Calculated properties

| Formula | Symmetry | Case | Theory | Remark | Result |
|---|---|---|---|---|---|
| (101) face of α-cristobalite (SiO2) bearing 4.9 single silanols (≡Si–OH) per square nanometre | - | reaction O-Ga(NMe2)2* + NH3 → O-Ga(NH2)(NMe2)* + HNMe2 (co-reactant's ligand exchange; following O-H* + Ga(NMe2)3 → O-Ga(NMe2)2* + HNMe2; the grafted Ga is bonded to one O and one OH of the surface), computational cell spanning 1.63 nm^2 | rev-vdW-DF2//r2SCAN+rVV10 | r2SCAN+rVV10 missed its lab check on barriers; a barrierless path may exist; a higher saddle may lie on the way; the path ends above the lowest product, and the step's own rise may be far lower; the saddle covers only a later part of the step | overall activation energy (maximum energy increase from any state to any later state, including desorption) 1.34 eV |
| the gas-phase ligand exchange CrO2Cl2 + AlI3 → CrO2ClI + AlClI2 | - | - | PBE0-D3(BJ)//ωB97X-D3(BJ) | not checked against measurements | molar reaction enthalpy Δ_rH at T = 298 K -20.1 kJ/mol |
| HfO2 | Pca21 | W on Hf's site, net spin 1 μB at charge -3 and 0 μB at charge -4 | HISS | such values missed their lab check | PL FWHM (0 K, hole capture, initial charge -4) 0.41 eV |
| PF3* dissociation to PF2* + F* at the (111) surface of platinum | - | - | optB88-vdW//rev-vdW-DF2 | not checked against measurements | reaction energy for separately adsorbed reactants and products 1.03 eV |
| β-ZrF4(100) | - | reaction Zr(en)* + 4 F* → Zr vacancy + ZrF4(en)(g) (en = ethylenediamine) at a top Zr atom (originally bonded to 6 F), 1.54 nm² cell | rev-vdW-DF2//r2SCAN+rVV10 | not checked against measurements | desorption energy of the volatile etch product 3.33 eV |
| a-HfO2 on monolayer MoS2 | - | S atom (bonded to 3 Mo at 2.35 to 2.37 Å; 3.1 Å from the defect's centre; 1.5 Å into the monolayer MoS2 from the other interface) at an S vacancy (charge -1; spin moment 1 μB; 1.5 Å into the monolayer MoS2 from the interface) in a stack | PBEsol ΔSCF on HSE06+D3(BJ) geometries | atoms' shifts narrowly missed their lab check; one small model of the interface | initial-state part of the S 2p shift (relative to the mean line inside the monolayer MoS2 without the defect) -0.63 eV; final-state (screening) part of the S 2p shift (relative to the mean line inside the monolayer MoS2 without the defect) 0.09 eV |
| Pca2_1 Hf0.5Zr0.5O2(001) ferroelectric capacitor with Si-terminated CoSi2(001) electrodes under short-circuit boundary conditions | - | 8 cation planes thick, ordered alloy, fluorite-type CoSi2 strained to fit the film, abrupt single-domain model, polarization counted from cubic fluorite, with 1/2 O removed and 1/2 F added for each outermost cation at its top interface | RPBE on r2SCAN+rVV10 geometries | not checked against measurements; the electrode is strained by up to 5.1% | Δ[(φ_n,top + φ_n,bottom)/2] between polarization states (up − down) 0.36 eV; E_up − E_down per unit area -0.15 J/m² |
| H-capped Si(111) (every first-layer Si bearing a single H) | - | ordered monolayer of the alkene C13H24 (Si-H* + R-CH=CH2 → Si-CH2CH2R*, R = undec-10-enyl), molecular coverage 3.91 nm⁻², 2 per periodic cell | rev-vdW-DF2 | - | number of gauche dihedrals in the tail chains 0 per cell; average number of bonds formed with the substrate 1 per molecule; average C–Si bond length (molecule–surface) 1.92 Å |
| CdI2-type HfS2 | - | K_i defect, μ_i = μ_i(pure element) for every species | rev-vdW-DF2 with HSE06 band edges | a lower state may be missing; not converged with the cell's size; not checked against measurements | ΔH_f (E_F = E_VBM + E_g/2) -0.99 eV; most stable charge state with the Fermi level at midgap 1 e |
| Ta adatom on Au(111) | - | - | DFT-PBEsol | the same calculation in r2SCAN+rVV10 missed its lab check on metal adatoms; the adatom is metastable, as it's lower once it enters or rearranges the surface | energy change on adsorbing an isolated atom on the surface (negative if bound) -5.105 eV |
| Al1 N1 | - | B_Al–Mg_Al pair, charge 0, Cs symmetry, local vibrational mode: the 2nd highest of 3 | PBEsol at r2SCAN's lattice | may lie within the host's longitudinal optical band | harmonic frequency ω 939 cm^-1 |
| OH/NH-terminated β-Si3N4(0001) (6.0 OH nm⁻², 6.0 NH nm⁻²) | - | band of the O-H stretch of hydrogen-bonded OH bonded to Si (2 modes per cell) at the reacting site before the step O-H* + SiMe3(NMe2) → O-SiMe3* + HNMe2, slab model with a cell area of 1.5 nm² | r2SCAN+rVV10 | such values missed their lab check in r2SCAN+rVV10; rough for a hydrogen-bonded group | ν_anh (Morse estimate) 3399 cm^-1 |